## SiH3(OH) adsorbed on bare Cu(111), coverage 1.14 per nm², intact
rev-vdW-DF2 results
remark: at best metastable, as a reacted form is lower in r2SCAN+rVV10
shortest bond from adsorbate H to surface Cu: 1.62 Å